DFT results

Calculations on the (100) surface of CrThS3 (Pnma) (ending in 2 S over Th and S, from the bulk band edges) with DFT-r2SCAN yield a valence band maximum below the vacuum level of 4.39 eV.
With DFT-HSE06, we obtain for the (110) surface of Sr3CaMn2O8 (P4mm) (ending in half a plane of O over Sr3CaMn2O4, from the bulk band edges) a valence band maximum below the vacuum level of 6.62 eV.
Calculations on a (0 1 0) slab of BaAg2SnS4 (barium silver tin sulfide) (No. 23) (outermost layer 2 S, subsurface BaAg2Sn, from the bulk band edges) with DFT-r2SCAN yield a valence band maximum below the vacuum level of 5.16 eV.
With DFT-r2SCAN, we obtain for the (101) surface of Sr3Cu2Fe2O5S2 (I4/mmm) (ending in FeO over O, from the bulk band edges) a valence band maximum below the vacuum level of 4.65 eV.